First-principles data

crystal, case, theory, remark, result
bare W(100) slab, "one impact of a neutral 15 eV He atom, normal incidence, impact parameters 1.16 and 1.63 Å to two top-layer W atoms, slab at 0 K, depth measured from the topmost host atom, positive inward", r2SCAN molecular dynamics, "one trajectory, not a mean", projectile's kinetic energy 18.7 fs into the simulation 5.30 eV; projectile's kinetic energy 23.7 fs into the simulation 2.83 eV; projectile's kinetic energy 26.7 fs into the simulation 0.92 eV; projectile's kinetic energy 30.2 fs into the simulation 3.09 eV; projectile's kinetic energy 43 fs into the simulation 6.44 eV; projectile's kinetic energy 52.6 fs into the simulation 9.44 eV
bare Pt(111) slab, "one impact of a neutral 6.8 eV Xe atom, 45° off normal, 0 K slab, initial line of flight 1.34 and 1.03 Å from two Pt atoms of the top layer, depth z positive into the slab from the outermost host atom", r2SCAN molecular dynamics, "one trajectory, not a mean", projectile's kinetic energy 133.1 fs into the simulation 2.96 eV; projectile's kinetic energy 193.1 fs into the simulation 3.29 eV; projectile's kinetic energy 250.3 fs into the simulation 3.65 eV; projectile's kinetic energy 278.4 fs into the simulation 3.62 eV; projectile's kinetic energy 335.1 fs into the simulation 3.54 eV
dimerized Si(100) (2×1) with a single Cl chemisorbed on every dimer atom, "one impact of a neutral 50 eV Ar atom, incident at 55° from the normal, on a line that passes 1.76 Å from Cl 1.9 Å above the top and 0.50 Å from Cl 1.9 Å above the top, slab at 0 K, depths below the host's highest atom, negative above it", r2SCAN molecular dynamics, "one trajectory, not a mean", projectile's kinetic energy 26.6 fs into the simulation 44.86 eV; projectile's kinetic energy 31.1 fs into the simulation 39.52 eV; projectile's kinetic energy 37.6 fs into the simulation 15.08 eV; projectile's kinetic energy 66.6 fs into the simulation 7.60 eV; projectile's kinetic energy 99.3 fs into the simulation 7.58 eV; projectile's kinetic energy 121.6 fs into the simulation 7.58 eV
graphite(0001) surface, "one impact of a neutral 5 eV Ar atom, 60° off normal, 0 K slab, initial line of flight 1.62 and 0.99 Å from two C atoms of the top layer, depth z positive into the slab from the outermost host atom", r2SCAN molecular dynamics, "the total energy wasn't well conserved; one trajectory, not a mean", projectile's kinetic energy 1.3 fs into the simulation 5.03 eV; projectile's kinetic energy 15.6 fs into the simulation 4.99 eV; projectile's kinetic energy 28.6 fs into the simulation 4.86 eV; projectile's kinetic energy 41.6 fs into the simulation 4.47 eV; projectile's kinetic energy 57.2 fs into the simulation 3.77 eV; projectile's kinetic energy 72.8 fs into the simulation 3.54 eV